First-principles data

Crystal  Symmetry  Theory  Result
Ca2Si5N8  Cc  r2SCAN meta-GGA  m*h,b 2.9 m_e; hole effective mass at 7° from the normal to the ab plane 3.6 m_e; hole eff. mass (7° from a) 4.7 m_e
Ca2SiO4  P21/m  r2SCAN meta-GGA  m*h,b 1.5 m_e; [101] hole mass 2.8 m_e
Na2SrPbBr6  R3  r²SCAN+rVV10  hole eff. mass (ab plane) 3.2 m_e; hole effective mass along the c axis 5.0 m_e
Mg2TiO2(BO3)  Pbam  r²SCAN+U  hole effective mass along the c axis 9.7 m_e
LiBaSmS3  Pnma  r2SCAN meta-GGA  hole effective mass along the a axis 0.77 m_e; m*h,b 1.5 m_e; hole effective mass along the c axis 1.6 m_e
K2YGaCl6  R3  r²SCAN+rVV10  hole eff. mass (ab plane) 1.4 m_e; hole effective mass along the c axis 2.1 m_e
BaWN3  C2/m  r2SCAN meta-GGA  hole effective mass mh* at 15° to the [10−1] axis 1.2 m_e; m*h,b 3.1 m_e; hole effective mass mh* at 26° to the [101] axis 4.0 m_e
Ba5(BO3)3Cl  C222_1  r2SCAN meta-GGA  hole effective mass along the a axis 2.2 m_e; m*h,b 5.0 m_e; hole effective mass along the c axis 7.0 m_e
Sr3Sc2O5Br2  I4/mmm  r²SCAN+rVV10  hole eff. mass (ab plane) 1.3 m_e
Ni3(P2O7)2  P1  r²SCAN+U  effective mass of holes at 21° to the ac-plane normal 27 m_e; effective hole mass along a direction tilted 10° from the normal to the b–c plane 36 m_e
Ba2AcNbO6  R-3  r2SCAN meta-GGA  hole eff. mass (ab plane) 2.0 m_e; hole effective mass along the c axis 2.9 m_e
Ba5Er8Zn4O21  I4/m  r2SCAN meta-GGA  hole eff. mass (ab plane) 5.7 m_e; hole effective mass along the c axis 0.59 m_e
MgAuO2  P-1  r2SCAN meta-GGA  hole effective mass mh* at 10° to the [110] axis 0.29 m_e; hole effective mass mh* at 26° to the [101] axis 1.1 m_e; hole effective mass mh* at 11° to the [011] axis 3.0 m_e
RbHoSe4  P4/nbm  r²SCAN+rVV10  hole eff. mass (ab plane) 0.30 m_e
C7H5N  C2/c  r²SCAN+rVV10  hole effective mass at 12° from the normal to the ab plane 2.0 m_e; m*h,b 2.0 m_e; hole eff. mass (12° from a) 8.4 m_e
RbNa2LaCl6  R3  r²SCAN+rVV10  hole eff. mass (ab plane) 7.3 m_e; hole effective mass along the c axis 28 m_e